DFT results

formula & space group & system & measured & theory & result \\
\hline
K₅Co₂F₁₂ & C2/m & - & - & r2SCAN+U & density 2.92 g/cm3; signed distance to the hull of all other phases (positive above) 18 meV atom⁻¹ \\
EuTiO₃(OH) & C2/m & - & - & r2SCAN & density 5.18 g/cm3; signed distance to the hull of all other phases (positive above) 36 meV atom⁻¹; cohesive energy (E_coh) 5.75 eV/atom \\
SrSiTeO6 & P-31c & - & - & r2SCAN & density 4.88 g/cm3; signed distance to the hull of all other phases (positive above) 8 meV atom⁻¹; cohesive energy (E_coh) 5.17 eV/atom \\
Sr₃Ga₂Al₂ & Immm & - & - & r2SCAN & density 3.62 g/cm3; signed distance to the hull of all other phases (positive above) 23 meV atom⁻¹; cohesive energy (E_coh) 3.01 eV/atom; total DOS at the Fermi energy 0.57 per eV per atom \\
ScCrB₄ & Cmmm & - & - & PBE & density 4.33 g/cm3; signed distance to the hull of all other phases (positive above) 8 meV atom⁻¹; cohesive energy (E_coh) 6.24 eV/atom; total DOS at the Fermi energy 0.07 per eV per atom \\
SrSiO3 & P21/c & - & SrSiO3 (monoclinic, C2/c): density = 3.65 g/cm³ & r2SCAN & density 3.71 g/cm3; cohesive energy (E_coh) 6.22 eV/atom \\
α-calcium chromite & - & - & CaCr2O4 (phase not stated): density = 4.8 g/cm³ (pycnometry) & r2SCAN+U & density 4.22 g/cm3; signed distance to the hull of all other phases (positive above) 9 meV atom⁻¹ \\
K2TiBr6 & P21/c & - & - & r2SCAN+rVV10 & density 3.69 g/cm3; signed distance to the hull of all other phases (positive above) -48 meV atom⁻¹; cohesive energy (E_coh) 3.41 eV/atom \\
NaCrVO4 & Imma & - & - & r2SCAN & density 4.07 g/cm3; signed distance to the hull of all other phases (positive above) 95 meV atom⁻¹; cohesive energy (E_coh) 5.32 eV/atom \\
Li₄SmTl₅ & P4/m & - & - & r2SCAN & density 8.88 g/cm3; signed distance to the hull of all other phases (positive above) 31 meV atom⁻¹; total DOS at the Fermi energy 0.45 per eV per atom \\
ordered ZrI₁.₅Br₁.₅ & P6̄2m & - & - & r2SCAN+D4 & density 4.54 g/cm3; signed distance to the hull of all other phases (positive above) 7 meV atom⁻¹ \\
NiCrO(AsO4) & C2/c & - & - & r2SCAN+U & density 4.80 g/cm3 \\
CsAlF₃ & Fm3̄m & - & - & r2SCAN & density 4.10 g/cm3 \\
NaB₅C & P4mm & spin-paired calculation & - & r2SCAN & density 2.21 g/cm3; cohesive energy (E_coh) 5.85 eV/atom \\
ZrOsTe & F4̄3m & - & - & r2SCAN & density 10.73 g/cm3; signed distance to the hull of all other phases (positive above) 196 meV atom⁻¹; cohesive energy (E_coh) 5.91 eV/atom \\
LaAc₃Fe₄O₁₂ & P4/nbm & - & - & r2SCAN+U & density 8.17 g/cm3 \\